- Si in Fd-3m, (100) cleavage, cut across the 1.36 Å interlayer gap: r²SCAN rigid separation energy (at a rigid opening of 1.4 Å) 3.471 J/m², rigid separation energy (at a rigid opening of 1.9 Å) 4.157 J/m², rigid separation energy (at a rigid opening of 2.6 Å) 4.605 J/m², rigid separation energy (at a rigid opening of 3.6 Å) 4.822 J/m², rigid separation energy (rigidly separated, far apart) 4.861 J/m²